First-principles data

1. VNbO4 (space group #65): AM05 (remark: doubtful: it includes the strain energy of another functional's geometry) relative energy vs. the Cm polymorph 8.28 meV atom⁻¹
2. 3C-SiC (space group #216): TPSS relative energy vs. the Cm polymorph -626.3 meV atom⁻¹